* O vacancy decorated with 2 H atoms near the (001) interface of monoclinic HfO2 on amorphous SiO2, within monoclinic HfO2, 0.7 Å away from interface no. 1: HISS (remark: one site in one model; a metastable level in HSE06; the passivant doesn't stay bonded at the defect; a nearby site is lower; a lower state of another sort isn't counted; its depth differs with its charge; the same calculation in HSE06 missed its lab check) transition level above valence band of monoclinic HfO2 (+4/+3) 3.85 eV